Crystal  System  Functional  Remark  Result
Mo(HBr)NBr3 adsorbed on the Mo/N-terminated (001) surface of β-Mo2N  -  rev-vdW-DF2  some starts fell apart, so it may be short-lived  minimum Mo(ads)-Mo(surf) bond distance 2.85 Å; d_min(Br–Mo), adsorbate Br to surface Mo 2.60 Å; d_min(N–Mo), adsorbate N to surface Mo 2.04 Å; longest Mo-Br bond length in the adsorbate 2.95 Å; Br–H bond length in the adsorbate 1.44 Å; Mo–N bond length in the adsorbate 1.73 Å
MoHCp(CO)3 adsorbed on Mo(110) precovered with 11.4 O per nm²  slab cell with a surface area of 1.75 nm²  rev-vdW-DF2  a bond is so stretched that an adsorbate may be little more than its pieces; it may split as it lands; the layer has a lower arrangement that the search missed  minimum Mo(ads)-Mo(surf) bond distance 2.84 Å; d_min(C–Mo), adsorbate C to surface Mo 2.05 Å; d_min(O–Mo), adsorbate O to surface Mo 2.13 Å; d_min(H–Mo), adsorbate H to surface Mo 1.86 Å; longest Mo-C bond length in the adsorbate 2.42 Å; max. C-C bond length (adsorbate) 1.44 Å